First-principles data

Crystal  System  Method  Remark  Result
SiH2N(CH3)2* → SiHN(CH3)2* + H* on the Si-terminated tetragonal WSi2(112) surface  -  rev-vdW-DF2  -  d(Si–H) at the transition state for the bond being cleaved 2.06 Å; magnitude of the imaginary vibrational wavenumber at the saddle point, slab kept rigid 234 cm^-1; q_ads(TS), net Bader charge -0.69 e; zero-point vibrational energy correction to the forward reaction barrier -0.09 eV
decomposition of SiH4* to SiH3* + H* over silicon-terminated tetragonal MoSi2(112) with preadsorbed oxygen (7.3 atoms/nm²)  1.24 nm² cell  rev-vdW-DF2  the layer has a lower arrangement that the search missed; the surface itself rearranges; counts from the reactant's rearranged layer; may include a further rebuilding of the surface  d(Si–H) at the transition state for the bond being cleaved 1.67 Å; magnitude of the imaginary vibrational wavenumber at the saddle point, slab kept rigid 236 cm^-1; q_ads(TS), net Bader charge -0.20 e; zero-point vibrational energy correction to the forward reaction barrier -0.05 eV
SiHCl3* dissociation into SiCl3* and H* on Si-terminated CoSi2(111) with 9.0 preadsorbed Cl atoms per nm²  1.12 nm² cell  rev-vdW-DF2  the barrier may be too high, as the path starts above the reactants' lowest state; the surface itself rearranges; the layer rearranges into a higher form than its reference, and a lower one may exist; may include a further rebuilding of the surface  d(Si–H) at the transition state for the bond being cleaved 1.73 Å; magnitude of the imaginary vibrational wavenumber at the saddle point, slab kept rigid 114 cm^-1; q_ads(TS), net Bader charge -0.04 e; zero-point vibrational energy correction to the forward reaction barrier -0.06 eV
elementary step SiH2Cl2* → SiHCl2* + H* on the Ru/Si-terminated (110) surface of RuSi in the CsCl structure type  -  rev-vdW-DF2  it probably has a faster way to split  d(Si–H) at the transition state for the bond being cleaved 3.25 Å; magnitude of the imaginary vibrational wavenumber at the saddle point, slab kept rigid 473 cm^-1; q_ads(TS), net Bader charge -0.13 e; zero-point vibrational energy correction to the forward reaction barrier -0.06 eV
*SiH3 → *SiH2 + *H on the Ni/Si-terminated NiSi(111) facet  -  rev-vdW-DF2  -  d(Si–H) at the transition state for the bond being cleaved 2.18 Å; magnitude of the imaginary vibrational wavenumber at the saddle point, slab kept rigid 684 cm^-1; q_ads(TS), net Bader charge 0.05 e; zero-point vibrational energy correction to the forward reaction barrier -0.06 eV
SiHCl3* → SiCl3* + H* on the Si/Ti-terminated C54-TiSi2(131) surface (lattice parameters a < b < c)  -  rev-vdW-DF2  further bonds break past the saddle  d(Si–H) at the transition state for the bond being cleaved 1.65 Å; magnitude of the imaginary vibrational wavenumber at the saddle point, slab kept rigid 386 cm^-1; q_ads(TS), net Bader charge -0.44 e; zero-point vibrational energy correction to the forward reaction barrier -0.11 eV
the reaction SiH3OC(CH3)(CHC(CH3)(O))* → SiH2OC(CH3)(CHC(CH3)(O))* + H* on Ir(211)  -  rev-vdW-DF2  it probably has a faster way to split; the saddle is mainly another motion than the bond's breaking  d(Si–H) at the transition state for the bond being cleaved 1.59 Å; magnitude of the imaginary vibrational wavenumber at the saddle point, slab kept rigid 39 cm^-1; q_ads(TS), net Bader charge -0.24 e; zero-point vibrational energy correction to the forward reaction barrier -0.04 eV
the reaction Si3H8* → SiH3SiH2SiH2* + H* on Si-terminated NbSi2(10-12)  -  rev-vdW-DF2  it probably has a faster way to split  d(Si–H) at the transition state for the bond being cleaved 1.94 Å; magnitude of the imaginary vibrational wavenumber at the saddle point, slab kept rigid 338 cm^-1; q_ads(TS), net Bader charge -1.00 e; zero-point vibrational energy correction to the forward reaction barrier -0.05 eV
hydrogen transfer from adsorbed SiH2 to the Si-terminated TiSi(210) surface (b < c < a setting) to form adsorbed SiH  -  rev-vdW-DF2  -  d(Si–H) at the transition state for the bond being cleaved 2.12 Å; magnitude of the imaginary vibrational wavenumber at the saddle point, slab kept rigid 561 cm^-1; q_ads(TS), net Bader charge -0.69 e; zero-point vibrational energy correction to the forward reaction barrier -0.10 eV
the reaction SiH* → H* + Si* on Ru(0001) precovered with 11.8 O per nm²  1.02 nm² cell  rev-vdW-DF2  the barrier may be too high, as the path starts above the reactants' lowest state  d(Si–H) at the transition state for the bond being cleaved 2.46 Å; magnitude of the imaginary vibrational wavenumber at the saddle point, slab kept rigid 497 cm^-1; q_ads(TS), net Bader charge 0.46 e; zero-point vibrational energy correction to the forward reaction barrier -0.07 eV
SiHN(C(CH3)(NCH3))(CH3)* + H* formation from SiH2N(C(CH3)(NCH3))(CH3)* on a (111)-oriented Cu surface  -  rev-vdW-DF2  -  d(Si–H) at the transition state for the bond being cleaved 2.21 Å; magnitude of the imaginary vibrational wavenumber at the saddle point, slab kept rigid 594 cm^-1; q_ads(TS), net Bader charge -0.03 e; zero-point vibrational energy correction to the forward reaction barrier -0.10 eV
the reaction Si3H8* + Cl* → SiH3SiH2SiH2* + HCl* on Si-terminated NiSi2(111)  -  rev-vdW-DF2  -  d(Si–H) at the transition state for the bond being cleaved 1.87 Å; H-Cl separation at the saddle point for the nascent bond 1.59 Å; magnitude of the imaginary vibrational wavenumber at the saddle point, slab kept rigid 851 cm^-1; q_ads(TS), net Bader charge -0.30 e; zero-point vibrational energy correction to the forward reaction barrier -0.12 eV